DFT results

hexagonal Y₂O₂S (yttrium oxide sulfide) (space group P6₃/mmc) by HSE06 → computed E_g (direct) 4.13 eV
tetragonal ordered Rb₀.₅K₁.₅MnF₆ (space group P4̄m2) by r2SCAN+U → computed E_g (direct) 4.14 eV
tetragonal TlAlSe₂ (space group I4̄m2) by HSEsol → computed E_g (direct) 2.31 eV, volumetric mass density 6.38 g/cc, energy relative to competing phases 58 meV atom⁻¹
trigonal Cu₂MgZrO₄ (space group P3̄m1) by r2SCANh → computed E_g (direct) 0.54 eV, volumetric mass density 4.89 g/cc, energy relative to competing phases 437 meV atom⁻¹
orthorhombic CsAu₂As (space group Imma) by HSE06 → computed E_g (direct) 2.05 eV
MgIn2Te4 (space group I-4) by r2SCANh → computed E_g (direct) 2.22 eV, computed electronic band gap E_g with SOC included 1.94 eV, volumetric mass density 5.04 g/cc, energy relative to competing phases -12 meV atom⁻¹ [experimental value: MgIn2Te4 (β-Cu2HgI4 type, I-42m): density 5.39 g/cm³]
thortveitite-type indium pyrosilicate by HSE06 → computed E_g (direct) 4.79 eV
monoclinic In(TeO₃)Br (space group P2₁/c) by r2SCAN+rVV10 → computed E_g (direct) 3.45 eV
tetragonal LuScF₆ (space group I4̄m2) by HSE06 → computed E_g (direct) 8.84 eV, volumetric mass density 4.05 g/cc, energy relative to competing phases 95 meV atom⁻¹
monoclinic CaMnInO₄ (space group C2) by r2SCAN+U+rVV10 → computed E_g (direct) 1.50 eV
tetragonal RbLiWO₄ (space group I4̄) by HSE06 → computed E_g (direct) 6.37 eV, volumetric mass density 4.20 g/cc, energy relative to competing phases -23 meV atom⁻¹
tetragonal SrPb₂WO₆ (space group I4/m) by r2SCANh → computed E_g (direct) 3.10 eV, volumetric mass density 8.72 g/cc, energy relative to competing phases 169 meV atom⁻¹
monoclinic KCrCl₃ (space group C2/c) by r2SCAN+U → computed E_g (direct) 0.65 eV
trigonal BaMg₂N₂ (space group P3̄m1), ISPIN = 1 by r2SCAN → computed E_g (direct) 1.64 eV
RbHSe·H2O (space group Cmc21) by HSE06 → computed E_g (direct) 4.14 eV
monoclinic LiMnGeF₇ (space group C2) by HSE06 → computed E_g (direct) 4.91 eV